* Ni replacing Mo at the (112)[1-10] STGB in C11b MoSi2, solute coverage of one atom per 0.82 nm²: PBEsol (remark: not checked against measurements) energy change on moving the solute from a substitutional site in bulk MoSi2 to the most stable segregation site -0.62 eV
* Cu2O(100) with 5.6 bridging OH/nm² (model of native copper oxide), reaction Ru(C6H6)(chd) → Ru(C6H6)* + chd (Ru(C6H6)(chd) = (benzene)(1,3-cyclohexadiene)ruthenium), 1.43 nm² supercell: rev-vdW-DF2//r2SCAN+rVV10 (remark: r2SCAN+rVV10 missed its lab check on barriers; a lower path may exist; from a constrained structure, not a true saddle) activation barrier relative to the adsorbed state 2.76 eV, ΔE_TS (vs. separated reactants) 2.01 eV
* low quartz (silica), N at the O position, charge +1, spin 1, about C1 symmetry, nucleus: N with 2 Si at 1.80 to 1.81 Å, part of the defect and with the most spin: HSE06 (remark: HSE06, which gave the structure, may spread the hole too far) ¹⁴N Fermi contact hyperfine constant 27.0 MHz, b(¹⁴N) in A∥ = a + 2b -21.9 MHz, C_Q(¹⁴N) -4.53 MHz, EFG asymmetry parameter η 0.03, net spin within the atom's Voronoi cell 1.762 electrons, local s-channel spin population (PAW-sphere projection) 0.042 electrons
* interstitial H in amorphous In-Ga oxide (In:Ga = 1:5), charge +1, as a hydroxyl whose O is bonded to Ga at 1.91 Å, Ga at 1.95 Å, with the next O 1.77 Å from H: r2SCAN (remark: a learned potential made the glass; this method's wavenumbers just missed their lab check) harmonic O-H stretching frequency 3187 cm-1, O-H bond length 0.992 Å, Bader charge of H 0.62 e
* β-Si3N4(0001) with 6.0 × 10¹⁴ F/cm² and 6.0 × 10¹⁴ NH/cm², etch step (*N)2(*NH)SiF + HF(g) + H2O(g) → (*N)2SiF2···*NH2 + H2O(g) (HF adding across the Si-N back bond (to *NH), with H2O as the proton's relay), 1.50 nm² surface cell: r2SCAN+rVV10 (remark: one edge is a state of the slab's back) highest occupied orbital energy of the initial slab on the absolute vacuum scale -6.26 eV, lowest unoccupied orbital energy of the initial slab on the absolute vacuum scale -1.67 eV, highest occupied orbital energy ε_HOMO of the slab relative to E_vac (post-step, any volatile product removed) -6.47 eV
* Al7N8Sc in Cm, #8, Zr at the Al position, alloy with ordered site occupancy, 2a crystallographic site with 4 adjacent nitrogen atoms, 1.91 Å away on average: DD-RSH-CAM (remark: this method missed its lab check on levels) emission FWHM at 300 K for hole capture in charge state 0 0.63 eV
* HfZrO4 (HZO) in Pc, #7, Mg at the Hf position complexed with N at the O position, polar orthorhombic phase, Hf and Zr in alternate (001) planes, charge +3, on the O site with 2 Hf at 2.04 to 2.13 Å and 1 Zr at 2.17 Å, atom: Mg with 6 O at 1.90 to 2.24 Å and 1 N at 2.44 Å, part of the defect: PBEsol ΔSCF on r2SCAN geometries (remark: such values missed their lab check, which had only other elements; the frozen core may make Mg's shifts 10 to 20% too large) Mg 2p BE shift referenced to the magnesium-on-hafnium defect with charge -2 0.56 eV
* Ir(cod) adsorbed on Ir(111), cod: 1,5-cyclooctadiene: rev-vdW-DF2 shortest Ir(adsorbate)–Ir(surface) bond length 2.56 Å, maximum Ir–C bond distance in the adsorbate 2.20 Å, longest C-C bond length in the adsorbate 1.54 Å
* an isolated pair of neutral C and Re atoms, lowest electronic state found, spin-unrestricted: scalar-relativistic r2SCAN (remark: spin-contaminated, so the true ground state's may differ) net number of unpaired electrons at 0.9 Å 1
* solid Ga2(C6H14NO)2(tBu)4 (C6H14NO has SMILES CC(C)(C)NCC[O-]), molecular crystal, SG P21/c, 2 f.u./primitive cell: rev-vdW-DF2 mass density 1.191 g/cm3, lattice parameter along the unique axis 17.102 Å
* hydrogenated amorphous silicon carbide (a-SiC:H, 42 at.% H, Si40C44H60 cell), one H2O molecule, site of lowest insertion energy in one supercell, nearest atom of the unperturbed glass 2.37 Å from its center, tightest contact H–H 1.56 Å, thermal motion neglected: r2SCAN+rVV10 (remark: the glass is a bond-switching model) ω_harm of the guest (highest mode, fixed host) 3680 cm-1, 2nd highest guest harmonic frequency in the frozen-host approximation 3590 cm-1, 3rd highest harmonic eigenfrequency of the guest with the glass immobilised 1590 cm-1, 4th highest harmonic vibrational wavenumber of the guest in the rigid glass 430 cm-1, 5th highest harmonic vibrational wavenumber of the guest in the rigid glass 400 cm-1, 6th highest harmonic vibrational wavenumber of the guest in the rigid glass 350 cm-1
* the gas-phase dissociative ionization e⁻ + NiCl(OH) → Ni(OH)⁺ + Cl + 2 e⁻: ωB97M-V//ωB97X-D3(BJ) (remark: not checked against measurements) thermochemical reaction threshold ΔE(0 K) 12.55 eV
* SiFN(CH3)2* on mixed Ru/Si-terminated RuSi(110) (CsCl structure): optB88-vdW//rev-vdW-DF2 (remark: the same calculation in rev-vdW-DF2 missed its lab check) E_f vs. CH4(g), NH3(g), SiH4(g), HF(g) and H2(g) -1.28 eV
* bare monoclinic HfO2(-111), Cl atom (bonded to Ti, and to Hf of the surface; one of 3 alike) of intact adsorbed TiCl4, coverage 0.76 per nm²: r2SCAN ΔSCF on r2SCAN+rVV10 geometries (remark: its lab check passed, but had no case like this) E_B(Cl 2p3/2) (adsorbate-free surface E_vac = 0, calibrated to one experimental line) 204.25 eV
* incoming F atom adsorbed on Mo(110) with 16.9 Si per nm² already on the surface, surface cell area 1.12 nm²: r2SCAN+rVV10//rev-vdW-DF2 (remark: the same calculation in rev-vdW-DF2 missed its lab check on clean surfaces) energy of adsorption (negative = exothermic) -5.12 eV, coverage-induced change in adsorption energy from the clean surface (positive if weaker) 0.02 eV
* one Cr atom on a free-standing trigonal-prismatic (1H) MoS2 monolayer missing two adjacent S atoms from its upper face, adsorption minimum, atom coming from beneath the sheet: r2SCAN+rVV10 (remark: this method missed its lab check) out-of-plane position relative to the sheet center plane -2.94 Å